Simulation summary

| formula | symmetry | system | functional | remark | result |
|---|---|---|---|---|---|
| Fe6In7GaO21 | P21/m | - | r2SCAN+U | - | rigidity modulus 76 GPa; elastic modulus (E) 201 GPa |
| GeSiN2S | Pca2_1 | - | r2SCAN+rVV10 | - | cell volume per atom 15 Å³/atom |
| AgCuPdO2 | P-1 | - | r²SCAN | - | cell volume per atom 13 Å³/atom |
| Cu7MgRh6O14 | P-1 | - | r²SCAN | - | rigidity modulus 39 GPa; elastic modulus (E) 109 GPa |
| PrCo2As2 | I4/mmm | compare: mixture | LDA | 4f levels left out | V0 (LDA) 15.80 Å³/atom; formation energy in the local density approximation -0.798 eV atom⁻¹ |
| Fr2SbH | I4mm | - | r2SCAN+rVV10 | - | cell volume per atom 49 Å³/atom |
| FeVO3 | R32 | - | r2SCAN+U | - | cell volume per atom 10 Å³/atom |
| WMo2N6 | Cmcm | - | r²SCAN | - | calculated min. direct gap 1.25 eV |
| Sr4ScV3O12 | Im-3m | double counting: following, bands: r2scan, kelvin: 600 | r2SCAN+DMFT at 600 K | - | magnetic-ion share of the DMFT DOS at the gap edge where that share is smaller (0 if gapless or if a wide band sets the gap) 0.00 % |
| HfZn3 | P-3m1 | - | r²SCAN | - | rigidity modulus 43 GPa; elastic modulus (E) 114 GPa |
| Ba3CaGeN4 | Cc | - | r²SCAN | - | net spin moment 0.0 Bohr magnetons per atom |
| Ni2MoO5 | I4_1/amd | - | r2SCAN+U | - | formation enthalpy -1.5 eV atom⁻¹ |